Calculated properties

[r²SCAN] CsTa2WTeSe3S2 (space group P1, no. 1), (010) surface plane: r2SCAN molecular adsorption energy of H2 = -0.07 eV
[r²SCAN] Ag3SF (space group P-1, no. 2), (100) surface plane: r2SCAN molecular adsorption energy of H2 = -0.15 eV
[r²SCAN] Sc7TiAs8 (space group Fm-3m, no. 225), (100) surface plane: r2SCAN molecular adsorption energy of H2 = -0.15 eV